DFT results

| Crystal | Space group | System | Functional | Calculated direct gap Eg,dir [eV] |
|---|---|---|---|---|
| CuAl3P2Se2 | P-4m2 | same cell size and shape as CuGa3P2Se2 | B3LYP | 2.541 |